DFT results

monoclinic Nb5V7O30 (P2)
functional: DFT-r2SCAN
optical dielectric constant calculated with r2SCAN: 5.26

Zn(OH)F (P-3m1)
functional: HSE06+D3
E_f: -1.65 eV per atom